Simulation summary

Q: What does DFT (PBEsol) give for a Li dopant on a Mg site (Li$_{Mg}$) in cubic MgCeNi$_{4}$ (No. 216) (1/8 substitution) (remark: doubtful)?
A: The net spin magnetic moment per cell is 0.912 μB.

Task: estimate the DFT (PBEsol) result for a N dopant on an O site (N$_{O}$) in a sheet of CdSn$_{2}$O$_{2}$Br$_{2}$ (doped with 10% nitrogen).
Answer: net spin magnetic moment per cell 1 μB and max. atomic spin moment m$_{s}$ 0.243 μB